compound, symmetry, case, functional, remark, ΔE_sub [eV]
Ag2Cu, P-3m1, "Pb substituting for Ag (site 2 of 3), 1 in 24", HSE06, doubtful, 0.4
4Hb-TaSe2, P63/mmc, "point defect P_{Se} (site 1 of 2), 1 out of 24", r2SCAN+D3(BJ), -, 0.8
Ni3Si4, R-3m, "point defect Al_{Si} (6-fold site), 1 out of 16", LDA, doubtful: it includes the strain energy of another functional's geometry, -0.2
La5Ga2, C2/c, "point defect In_{Ga}, 1 out of 8", SCAN+rVV10, doubtful: it includes the strain energy of another functional's geometry, -0.1
Hf4TaSe10, P-3m1, "point defect As_{Se} (site 1 of 5), 1 out of 40", r2SCAN+D3(BJ), -, 2.2
HfAuIn, P-6m2, "point defect Ag_{Au}, 1 out of 12", OFR2, doubtful: it includes the strain energy of another functional's geometry, 0.6
Ba2WO3F4, Cc, "point defect Se_{O} (site 3 of 3), 1 out of 12", r2SCAN, -, 5.1
NiAs-type AlAs, P63/mmc, "Ge substituting for As, 1 in 36", rVV10, doubtful: it includes the strain energy of another functional's geometry, 0.9
auricupride (AuCu3), -, "point defect Ag_{Au}, 1 out of 8", PBEsol, -, 0.5
Ag4TeO4S, P213, "point defect Zn_{Ag} (3-fold site), 1 out of 16", r2SCAN, -, -0.3
LaBiAl2O6, Imm2, "Ti substituting for Bi, 1 in 4", r2SCAN, -, -3.3
ZrCu2Ga, P63/mmc, "Nb substituting for Zr, 1 in 8", PBEsol, -, 1.1